Simulation summary

the reaction Ir(Me-amd)(CO)2* → Ir(CO)2* + Me-amd* on Ir(111) precovered with 11.2 Al per nm² (1.61 nm² cell, Me-amd: N,N'-dimethylacetamidinate) was studied in rev-vdW-DF2 (remark: this method missed its lab check on clean surfaces' barriers; the surface itself rearranges; the search may have missed a lower arrangement of the layer; it binds differently on the clean surface), where its change in apparent activation energy relative to the clean surface, both measured from the gas phase equals -0.87 eV.
Within PBEsol, Mg substituting for Ni at the (011) twin boundary in MnP-type NiSi (one solute atom per 0.66 nm²) (remark: not checked against measurements) is found to have a Rice-Wang change in work of separation per solute atom, solute left in its as-cleaved position (negative if embrittling) of -1.44 eV.
C-site Br (Br_C) in zinc-blende silicon carbide (charge +1, defect conc. 1E20 cm-3, w/o free-carrier scattering) was studied in HSE06 (partly with r2SCAN force constants) + T-matrix and Boltzmann transport (remark: the same calculation in r2SCAN missed its lab check on dopants that give free carriers; the defect's scattering is probably a little low; from a small supercell, whose images affect the defect strongly), where its mean phonon-defect scattering rate τ⁻¹ at 2 THz from the force-constant perturbation V_K alone equals 0.14 ns⁻¹, its mean phonon-defect scattering rate τ⁻¹ at 3 THz from the force-constant perturbation V_K alone equals 0.98 ns⁻¹, its mean phonon-defect scattering rate τ⁻¹ at 4 THz from the force-constant perturbation V_K alone equals 5.2 ns⁻¹, its mean phonon-defect scattering rate τ⁻¹ at 6 THz from the force-constant perturbation V_K alone equals 250 ns⁻¹, its mean phonon-defect scattering rate τ⁻¹ at 8 THz from the force-constant perturbation V_K alone equals 110 ns⁻¹ and its mean phonon-defect scattering rate τ⁻¹ at 12 THz from the force-constant perturbation V_K alone equals 100 ns⁻¹.
Within ωB97M(2) with measured sublimation enthalpies and rev-vdW-DF2's formation energy of the solid, the reaction 5 MoCl5(g) + 34/3 SiH3CH3(g) → Mo5Si3(s) + 25/3 SiCl3CH3(g) + 31/2 H2(g) + 3 CH4(g) (remark: the same calculation in ωB97M-V missed its lab check) is found to have a reaction enthalpy at 298 K of -29.32 eV.
Within r2SCAN+rVV10, Na/Rh(100) (single adatom) (remark: this method missed its lab check on metal adatoms; the program warned about an electronic state) is found to have an adatom adsorption energy, E_ads = E(slab+atom) − E(slab) − E(atom) of -2.763 eV.
Os migration by the vacancy mechanism in Pd2Si in P-62m (on Pd's site, paired with a vacancy of Pd) was studied in RPBE on r2SCAN geometries (remark: not checked against measurements; activation energies built on it missed their lab check), where its E_m along [001] equals 1.44 eV, its E_m (3D), upper bound equals 1.76 eV and its maximum saddle-point energy of the dopant-moving jumps, with the lowest dopant–vacancy pair as zero equals 1.44 eV.
Within r²SCAN, oxygen vacancy with incorporated nitrogen near the interface between amorphous HfO2 and the amorphous SiO2 beneath it (a-HfO2 side of interface 1, d = 1.2 Å) (remark: one site in one model; a metastable level in HSE06; includes a wider rearrangement of the stack; an unsure charge correction; the same calculation in HSE06 missed its lab check) is found to have a (+3/+2) charge transition level above the VBM of amorphous HfO2 of 0.55 eV.
An unsupported 0.44-nm-thick nanosheet with (110) faces, made of Al3Ru2 in #139 (at 300 K, for charge transport in the [1-10] direction in a slab of 2 atomic planes) was studied in PBEsol on rescaled r2SCAN geometries (remark: not checked against measurements; functionals differ widely on its moments), where its width-normalized ballistic conductance at ΔE_F = -0.2 eV equals 6.12 G₀/nm, its width-normalized ballistic conductance at ΔE_F = -0.1 eV equals 6.12 G₀/nm, its width-normalized ballistic conductance at ΔE_F = +0.1 eV equals 5.09 G₀/nm and its width-normalized ballistic conductance at ΔE_F = +0.2 eV equals 4.54 G₀/nm.
the polar Pca2₁ phase of Hf0.25Zr0.75O2 with 3.12 cat.% Si (fully relaxed, one Zr24Hf7SiO64 SQS, uniform shift-across (SA) switching path through Pbcm, O passing through the cation planes) was studied in r2SCAN+rVV10, where its transition-state volume per cation equals 32.89 Å3 and its computed E_g (at the transition state) equals 4.34 eV.
the reaction AlH3(N(CH3)3)* → AlH2(N(CH3)3)* + H* on Al-terminated Al3Ta(110) precovered with 7.2 Br per nm² (1.4 nm² cell) was studied in harmonic transition-state theory on optB88-vdW//rev-vdW-DF2 (remark: the same calculation in rev-vdW-DF2 missed its lab check on clean surfaces' barriers; the layer has a lower arrangement that the search missed; the surface itself rearranges; may include a further rebuilding of the surface; may be too fast, as any rise to the separated fragments isn't counted), where its base-10 logarithm of the reaction probability per incident gas molecule at 300 °C, if not blocked by the layer equals -4.0.
Within ωB97M-V//ωB97X-D3(BJ), the exchange reaction ReF6(g) + SiH2I2(g) → ReF5I(g) + SiH2FI(g) (remark: not checked against measurements; strong spin-orbit coupling is left out) is found to have a molar reaction enthalpy Δ_rH at T = 298 K of -36.3 kJ/mol, a Gibbs free energy of reaction at 100 °C and 1 bar of -40.3 kJ/mol, a Gibbs free energy of reaction at 200 °C and 1 bar of -41.5 kJ/mol, a Gibbs free energy of reaction at 300 °C and 1 bar of -42.6 kJ/mol and a Gibbs free energy of reaction at 400 °C and 1 bar of -43.7 kJ/mol.
Within r2SCAN with HSE06 band edges, W on Al's site in Ga3AlP4 in P-43m (an ordered alloy) is found to have a zero-phonon line for hole capture in charge state 0 of 1.18 eV, a reorganisation energy λ for hole capture by a centre of charge 0 of 0.08 eV and an emission FWHM at 300 K for hole capture in charge state 0 of 0.15 eV.
the reaction Ta(CH3O)2(NH3)* → Ta(CH3O)2(NH2)* + H* on N-terminated ε-TaN(10-11) was studied in RPBE//rev-vdW-DF2 (remark: this method puts whole depositions too far uphill), where its ΔE_r (each adsorbed species calculated separately) equals -1.20 eV.
Within r2SCAN+rVV10//rev-vdW-DF2, the reaction CH3OH* → CH2OH* + H* on Ru(0001) precovered with 1.9 (Cp) per nm² (1.59 nm² cell) (remark: the same calculation in rev-vdW-DF2 missed its lab check on clean surfaces' barriers) is found to have an activation barrier relative to the adsorbed reactant of 0.71 eV and a transition-state energy relative to the separately adsorbed products of 0.99 eV.
Within HSE06-D3(BJ)//r2SCAN+rVV10, the etch step (*Si)2SiI2 + I(g) → (*Si)SiI3 + *Si• (I• breaking the Si-Si back bond; once the site has reacted with 1 HI) on Si(111), with one H on each top Si atom (1.15 nm² cell) (remark: this method missed its lab check on barriers; a barrierless path may exist; a lower path may exist; its electronic state is in doubt; semilocal DFT tends to lower or remove radicals' barriers; the path was followed in a higher electronic state; without the halogen atom's spin-orbit coupling) is found to have a transition-state energy relative to the separated reactants of 0.22 eV.
the formation of SiH3SiHSiH3* and H* from Si3H8* on the Co/Si-terminated CoSi(100) slab at an initial coverage of 13.7 Si* per nm² (supercell area of 1.17 nm²) was studied in harmonic transition-state theory on r2SCAN+rVV10//rev-vdW-DF2 (remark: the same calculation in rev-vdW-DF2 missed its lab check on clean surfaces' barriers; the slab's lower magnetic state isn't used), where its 200 °C forward rate constant, log10(k/s⁻¹) equals 8.1, its 300 °C forward rate constant, log10(k/s⁻¹) equals 8.8, its 400 °C forward rate constant, log10(k/s⁻¹) equals 9.3, its log10 of the reverse rate constant in s⁻¹ at 300 °C, per site at unit coverages equals -0.7 and its log10 of the fraction of gas-phase collisions with the surface that lead to reaction at 300 °C equals -3.2.